Formula & Space group & Theory & ε(0) & measured \\
\hline
tetragonal KN$_3$ & - & r2SCAN & 5.2 & static permittivity 6.9 \\
NaGaSe2 & I-42d & PBEsol & 9.5 & - \\
CaGaAlS$_4$ & P4/nbm & PBEsol & 10.8 & - \\
Zn$_2$SnSiO$_6$ & R3 & r2SCAN+D3(BJ)-ATM & 16.9 & - \\